Simulation summary

* Rb2NaHgF6 (space group I4/m), Cs incorporated on the Rb sublattice (Cs_Rb), with 25% cesium: TASK (remark: doubtful: the average over energy may be far from the value at the Fermi level itself, and can even change the other way) DOS near E_F (about ±0.4 eV) 0.528 states/eV per atom
* Li2PtO3 (space group C2/m): hybrid DFT (HSE06) (remark: doubtful: it includes the strain energy of another functional's geometry) ΔH_f -1.4 eV per atom
* Pd2Al(100) surface (space group Pnma), 5.4 Å slab: DFT (r2SCAN) WF 4.4 eV
* YbPdPb (space group P-62m), Au incorporated on the Pd sublattice (Au_Pd) (next to 3 Pb and 6 Yb), with 16.7% gold: DFT (PBEsol) (remark: doubtful: the average over energy may be far from the value at the Fermi level itself, and can even change the other way) DOS near E_F (about ±0.4 eV) 4.568 states/eV per atom
* ordered Hf0.6Zr0.4S1.8Te0.2 (space group Cm): HSE06+D3 V/N 24 Å³/atom
* CaLa3Pt2(110) surface (space group Pmc21), 13.0 Å slab: vdW-DF-cx WF 1.6 eV
* Hf4Rh3Zn(100) surface (space group I4/mmm), 6.9 Å slab: hybrid DFT (HSE06) DOS near E_F (about ±0.2 eV) 0.440 states/eV per atom
* Co3PdNi2(110) surface (space group P4/mmm), 7.1 Å slab: hybrid DFT (HSE06) spin polarization near E_F -3.81 %
* Cs2Ga2As2O(110) surface (space group C2/m), 7.6 Å slab: hybrid DFT (HSE06) calculated energy gap 1.9 eV
* WNiSi(001) surface (space group Pnma), 3.5 Å slab: r²SCAN+rVV10 DOS near E_F (about ±0.2 eV) 0.698 states/eV per atom
* Zr2TaWC4 (space group P2/m), Nb substituting for Ta, 1 in 4: DFT (r2SCAN) a 5.553 angstrom, lattice constant b 3.208 angstrom, cell parameter along the c axis 5.589 angstrom, doped-site bond distance d_avg, averaged over the 6 nearest neighbours 2.245 angstrom, relative change in mean atomic volume 0.091 %
* PbCdS2 (space group P1), Al substituting for Cd (site 3 of 3), 1 in 6: DFT (PBEsol) energy of substitution -0.2 eV
* MgCu2SiS4 (space group Pmn21), Ag substituting for Cu, 1 in 8: hybrid DFT (HSE06) (remark: doubtful: it includes the strain energy of another functional's geometry) energy of substitution 0.5 eV
* Ti3MoIr (space group Cmcm), (001) surface, 4.4 Å film: DFT (r2SCAN) E_surf 2.3 J/m²
* HfRhPtAl (space group I-4m2): PBEsol+DMFT largest persistent d-electron local moment in the paramagnet 0.033 μB, largest instantaneous d-shell magnetic moment 1.189 μB
* ordered In0.25Ga0.75P0.75As0.25 (space group Pm), neutral P-on-In antisite (P_In), 32-atom supercell, elemental reference states: DFT (r2SCAN) defect formation energy 2.4 eV
* MgScS2(10-10) surface (space group R-3m), 10.4 Å slab: HSEsol calculated energy gap 0.0 eV
* PtCu2Al (space group C2/m): DFT (r2SCAN) DOS near E_F (about ±0.2 eV) 0.279 states/eV per atom, average Fermi velocity 8.806 10⁵ m/s
* KLi6BiO6 (space group R-3m): hybrid DFT (HSE06) (remark: doubtful) calculated maximum gap around the Fermi energy 3.188 eV
* Ti3Pd5 (space group P4/mmm), Cd incorporated on the Ti sublattice (Cd_Ti) (next to 10 Pd and 4 Ti), 1 of 12 replaced: DFT (PBEsol) energy of substitution 1.3 eV
* RuRh (space group P-3m1), (10-10) surface, 9.3 Å film: DFT (r2SCAN) E_surf 2.8 J/m²
* MgCu5(100) surface (space group C2/m), 3.9 Å slab: DFT (PBEsol) WF 4.5 eV
* RbK2PtO4 (space group I-4m2): DFT (PBEsol) bulk modulus B 38 GPa
* Sr2YS3(10-10) surface (space group P-3m1), 10.5 Å slab: HISS (remark: doubtful: it includes the strain energy of another functional's geometry) E_surf 0.9 J/m²